DFT results

| Formula | Symmetry | Case | Theory | Result |
|---|---|---|---|---|
| Mg3IrGa3 | C2/m | 193Ir Mössbauer spectrum | DFT-r2SCAN | iridium isomer shift referenced to metallic iridium 0.70 mm/s |
| K8Co3O8 | #12 | - | r2SCAN+U | magnetic moment 0.6 μB per atom |
| Rh2CuZn3 | Cmmm | - | DFT-r2SCAN | width of the hyperbolic region 0.00 eV; mean imaginary part of the interband dielectric function from 800 to 2500 nm 30 |
| CrMoSe2S2 | #187 | - | r2SCAN+rVV10 shifted to the HSE06 gap | long-wavelength limit of the optical refractive index n∞ 4.17; high-frequency relative permittivity 17.4; refractive index n (λ = 589 nm) 4.08; long-wavelength Δn 1.588; birefringence at a wavelength of 589 nm 1.003; direct absorption onset at α = 1 μm⁻¹ 0.79 eV |
| Sn2TeSe3 | #6 | - | r2SCAN+rVV10 | band center ε_5p − E_VBM of occupied Te states -2.11 eV; occupation n_4p per Se atom 4.4; band center ε_4p − E_VBM of occupied Se states -2.50 eV |
| La2NiIr2 | Immm | - | DFT-r2SCAN | volume per atom 21 Å³ per atom |
| Ca5Pd2Sb | I4/mcm | - | DFT-r2SCAN | Ca 3d partial density of states at the Fermi level per eV per Ca atom 0.34; Pd 4d partial density of states at the Fermi level per eV per Pd atom 0.091; Sb 5s partial density of states at the Fermi level per eV per Sb atom 0.012; Sb 5p partial density of states at the Fermi level per eV per Sb atom 0.32 |
| Hf4TiPd | P4/mmm | - | DFT-r2SCAN | Fermi-level DOS including spin-orbit effects 1.09 per eV per atom |
| YZnAl | #187 | - | DFT-r2SCAN | ε″ (interband, 3 eV) 13; ε″ (interband, 5 eV) 8.2 |
| GaHfS | #129 | - | DFT-r2SCAN | mean imaginary part of the interband dielectric function from 800 to 2500 nm 11 |
| Hf3Zr2Mn | #65 | - | DFT-r2SCAN | principal EFG component Vzz at the Zr site 7.38 ×10²¹ V/m²; quadrupole asymmetry parameter for zirconium 0.56; modulus of the zirconium nuclear quadrupole coupling e²Qq/h 31.4 MHz; frequency of the uppermost Zr NQR line 8.94 MHz; principal EFG component Vzz at the Mn site 2.82 ×10²¹ V/m²; quadrupole asymmetry parameter for manganese 0.14 |
| BaCa3Ni | Pm-3m | - | DFT-r2SCAN | real part of the dielectric constant at a wavelength of 633 nm -4.7; imaginary permittivity ε″ at 633 nm 10 |
| Ba2Mn2PO3F7 | #14 | - | r2SCAN+U | occupation n_2p per O atom 5.1; band center ε_2p − E_VBM of occupied O states -4.25 eV; occupation n_2p per F atom 5.8; band center ε_2p − E_VBM of occupied F states -4.15 eV |
| Y5Ru | #123 | - | DFT-r2SCAN | magnetic moment 0.0 μB per atom |
| Cu6AuGa2 | #71 | - | DFT-r2SCAN | occupation n_3d per Cu atom 9.7; occupied Cu 3d band centre relative to EF -3.17 eV; occupation n_5d per Au atom 9.7; occupied Au 5d band centre relative to EF -5.02 eV; occupation n_4s per Ga atom 1.4; occupied Ga 4s band centre relative to EF -6.83 eV |
| TmPt2Si2 | I4/mmm | - | DFT-r2SCAN | ε″ (interband, 3 eV) 11; ε″ (interband, 5 eV) 7.7 |
| K2Ag2BaCl6 | #12 | - | r2SCAN+rVV10 shifted to the HSE06 gap | direct absorption onset at α = 1 μm⁻¹ 4.79 eV; calculated E_onset − Eg 0.35 eV; direct absorption onset at α = 10 μm⁻¹ 5.61 eV; direct optical absorption coefficient α at λ = 589 nm 0.00 per μm; ideal solar cell efficiency for a 0.5 μm thick absorber with direct absorption only 0.0 % |
| Na2Bi(AsO4)(CO3) | #11 | - | r2SCAN shifted to the HSE06 gap with spin–orbit coupling | long-wavelength limit of the optical refractive index n∞ 1.76; high-frequency relative permittivity 3.08; refractive index n (λ = 589 nm) 1.80; long-wavelength Δn 0.051; birefringence at a wavelength of 589 nm 0.051; constringence 24 |
| Ru2RhAl3 | #123 | - | DFT-r2SCAN | volume per atom 13 Å³ per atom |
| BaSrCaSeO6 | #216 | - | DFT-r2SCAN | nearest-neighbour bond length d(Se–O) 1.81 angstrom; nearest-neighbour bond length d(Ca–O) 2.25 angstrom; nearest-neighbour bond length d(Ba–O) 2.88 angstrom; nearest-neighbour bond length d(Sr–O) 2.88 angstrom |
| Ni6CuAl3 | #11 | - | DFT-r2SCAN | plasma frequency 3.70 eV; Fermi velocity vF (rms) 3.35 ×10⁵ m/s; ρ0λ product 13.0 ×10⁻¹⁶ Ω m²; plasma frequency along the direction where it is lowest 2.92 eV; maximum plasma energy ħω_p 4.42 eV; resistivity × MFP along the best axis 9.14 ×10⁻¹⁶ Ω m² |
| SrCaTeSe | #160 | - | r2SCAN+rVV10 | average volume of strontium atoms by Bader partitioning 19.7 Å³; average volume of calcium atoms by Bader partitioning 14.6 Å³; average volume of tellurium atoms by Bader partitioning 48.7 Å³; average volume of selenium atoms by Bader partitioning 41.5 Å³ |
| NBrCl | #2 | - | r2SCAN+rVV10 | electron m* at 10° relative to [11−1] 0.65 m₀; electron m* at 23° relative to [1−10] 2.7 m₀; electron m* at 15° relative to [101] 27 m₀ |
| Rb2TlPaTe4 | P2/m | - | r2SCAN+rVV10 | volume per atom 40 Å³ per atom |
| Mg3O(OH)4 | P-3m1 | - | r2SCAN+rVV10 | nearest-neighbour bond length d(O–H) 0.96 angstrom; nearest-neighbour bond length d(Mg–O) 2.06 angstrom |
| Ni2Se | #63 | - | r2SCAN+rVV10 | G-modulus 33.5 GPa; modulus of elasticity in tension 82.3 GPa; Poisson ratio 0.23; ρ_calc 7.08 g/cm3; hydrostatic bulk modulus 45.3 GPa; universal anisotropy index (5G_V/GR + KV/KR − 6) 1.8 |
| Ta6NiAu | #200 | - | DFT-r2SCAN | G-modulus 91.6 GPa; modulus of elasticity in tension 241 GPa; Poisson ratio 0.31; ρ_calc 16.4 g/cm3; hydrostatic bulk modulus 214 GPa; universal anisotropy index (5G_V/GR + KV/KR − 6) 0.99 |
| La2MgNi3P4 | #115 | - | DFT-r2SCAN | La 5d partial density of states at the Fermi level per eV per La atom 0.18; La 4f partial density of states at the Fermi level per eV per La atom 0.070; Ni 3d partial density of states at the Fermi level per eV per Ni atom 0.45; P 3p partial density of states at the Fermi level per eV per P atom 0.21 |
| K2CuSb | #63 | - | r2SCAN+rVV10 | modulus of the copper nuclear quadrupole coupling e²Qq/h 43.0 MHz; frequency of the uppermost Cu NQR line 21.5 MHz; principal EFG component Vzz at the Sb site -1.71 ×10²¹ V/m²; quadrupole asymmetry parameter for antimony 0.93; modulus of the antimony nuclear quadrupole coupling e²Qq/h 22.4 MHz; frequency of the uppermost Sb NQR line 6.00 MHz |
| NiPt2 | #62 | - | DFT-r2SCAN | Ni 3d partial density of states at the Fermi level per eV per Ni atom 1.00; Pt 5d partial density of states at the Fermi level per eV per Pt atom 0.69 |
| La2Zn5Ge3 | Ibam | - | DFT-r2SCAN | average volume of lanthanum atoms by Bader partitioning 22.7 Å³; average volume of zinc atoms by Bader partitioning 16.3 Å³; average volume of germanium atoms by Bader partitioning 22.5 Å³ |
| La2Au7Zn12 | #147 | - | DFT-r2SCAN | bulk resistivity times mean free path along the axis where the product is largest 25.3 ×10⁻¹⁶ Ω m² |